Computed values

Tl(0001)/LaSb5O12(10-11) contact; r2SCAN+rVV10 with HSE06 band edges (remark: this method failed a lab check: a barrier's change between two metals on one substrate); electron barrier 1.22 eV; hole barrier 3.49 eV